Formula, Space group, System, Theory, Mean isomer shift against Ir metal [mm/s]
Mg4Ir7Sb6, Im-3m, 193Ir Mössbauer spectrum, DFT (r2SCAN), -1.28
Ti₂CoIr₂AuAl₂, "P4̄m2, tetragonal", 193Ir Mössbauer spectrum, DFT (r2SCAN), 1.02
Ca6Ir2Ag, Immm, 193Ir Mössbauer spectrum, DFT (r2SCAN), 2.02
HfIr, "Cmcm, orthorhombic", 193Ir Mössbauer spectrum, DFT (r2SCAN), 1.54
Mg₃Ir₄Sn, "Pmmm, orthorhombic", 193Ir Mössbauer spectrum, DFT (r2SCAN), -0.69
Y₃Ir₇Zn₂, "R3̄m, rhombohedral", 193Ir Mössbauer spectrum, DFT (r2SCAN), 0.86
Y₂ZrIr₄Ga₃, "P4̄m2, tetragonal", 193Ir Mössbauer spectrum, DFT (r2SCAN), 0.78
Ti₂CoIr₂AgAl₂, "P4̄m2, tetragonal", 193Ir Mössbauer spectrum, DFT (r2SCAN), 1.17